Computed values

1. SnTiSr$_{4}$O$_{8}$ (space group C2/m, No. 12): r²SCAN+D3(BJ)-ATM ΔH$_{f}$ -3.0 eV per atom
2. GePb$_{4}$C$_{4}$Sn (space group I$\bar{4}$, No. 82): PBEsol ΔH$_{f}$ 1.2 eV per atom
3. AlAgMg$_{2}$S$_{4}$ (space group I$\bar{4}$2m, No. 121): PBEsol ΔH$_{f}$ -1.1 eV per atom
4. TiCoZn (space group Cmcm): HSE06 ΔH$_{f}$ -0.1 eV per atom